Calculations on MgRu₆As₂P₂ [Amm2] (biaxial ε_∥ = +2%, (001) plane) with DFT (PBE) yield a DOS within ~0.4 eV of E_F of 0.646 states/eV per atom, a strain energy per atom of 10.65 meV per atom and an average in-plane normal stress (+ tensile, − compressive) of 5.896 GPa.

Calculations on ordered Ta₀.₅Nb₀.₅C [P-6] (biaxial ε_∥ = -2.4%, (0001) plane) with DFT (PBE) yield a DOS within ~0.4 eV of E_F of 0.482 states/eV per atom.

Calculations on TiCoSi [Pnma] (-1.5% [010] uniaxial strain) with DFT (PBE) (remark: doubtful: the average over energy may be far from the value at the Fermi level itself, and can even change the other way) yield a DOS within ~0.4 eV of E_F of 0.790 states/eV per atom.

With DFT (PBEsol), we obtain for Li9Ge4 [P63/mmc] (+2.25% shear strain between [1-100] and [11-20]) a DOS within ~0.4 eV of E_F of 0.203 states/eV per atom.